Computed values

| Crystal | Space group | System | Functional | Calculated VBM–CBM gap [eV] |
|---|---|---|---|---|
| 3R-MoS2 | R3m | - | HSE06@PBE | 1.2 |
| cubic NiSiTi | F-43m, no. 216 | -0.8% [111] uniaxial strain | GW (G0W0@PBE) | 1.1 |